Calculated properties

- wurtzite BeO (P63mc), H on O's site: HSE06 distance from the H atom to its nearest neighbour, Be (charge +1) 1.78 Å, displacement of the H atom from the lattice site (charge +1) 0.04 Å, distance from the H atom to its nearest neighbour, Be (charge -1) 1.37 Å, displacement of the H atom from the lattice site (charge -1) 1.71 Å